amorphous InGaZnO4 of low density (4.75 g/cm³), O atom (bonded to 2 In, 1 Ga and 1 Zn; 2.95 Å from the defect) at an O vacancy holding one H (charge +1; as H on metal; the missing O was bonded to 2 In and 1 Ga; nearest metals Ga at 1.9 Å, In at 2.1 Å, In at 2.5 Å, Ga at 3.3 Å and In at 3.7 Å) by LAK on r2SCAN geometries (remark: such values missed their lab check; a learned potential made the glass) => oxygen-17 quadrupolar coupling C_Q 2.12 MHz